r2SCAN run on SrZnTe2 [#131] finished: average volume per atom = 31.1 Å³/atom
r2SCAN+rVV10 run on SrSn2O5 [#55] finished: average volume per atom = 13.8 Å³/atom